| Crystal | Space group | System | Method | Remark | Substitutional energy [eV] |
|---|---|---|---|---|---|
| Sc3InN4 | P4/mmm | Pb atom occupying an In lattice site, on 1 of 4 sublattice sites | vdW-DF-cx | doubtful: it includes the strain energy of another functional's geometry | 2.35 |
| 2H-MoS2 | P63/mmc | Ta substituting for Mo, 1 in 8 | PBE | doubtful: it includes the strain energy of another functional's geometry | -0.39 |
| YCu2Er | Fm-3m | Zn atom occupying a Cu lattice site, on 1 of 16 sublattice sites | PBEsol | doubtful | -0.30 |
| C15 YIr2 | Fd-3m | Hf substituting for Y, 1 in 8 | r²SCAN | - | 0.68 |